{"formula": "monoclinic Sn2Tl2S3", "sg": "C2/c, #15", "xc": "r2SCAN with spin–orbit coupling", "magnitude of the valence-band spin splitting [meV]": 0.00, "α (VB spin splitting) [eV Å]": 0.00, "conduction-band spin splitting [meV]": 0.00, "spin-splitting strength α in the conduction band [eV Å]": 0.00}
{"formula": "orthorhombic Cs2S3 (dicesium trisulfide)", "sg": "Cmc21, #36", "xc": "r2SCAN with spin–orbit coupling", "magnitude of the valence-band spin splitting [meV]": 10, "conduction-band spin splitting [meV]": 0.00}
{"formula": "InO(OH)", "sg": "Pmn21", "xc": "r2SCAN with spin–orbit coupling", "magnitude of the valence-band spin splitting [meV]": 0.00, "conduction-band spin splitting [meV]": 0.00}
{"formula": "monoclinic C13H7F4N", "sg": "P21, #4", "xc": "r2SCAN with spin–orbit coupling", "magnitude of the valence-band spin splitting [meV]": 0.00, "conduction-band spin splitting [meV]": 0.00}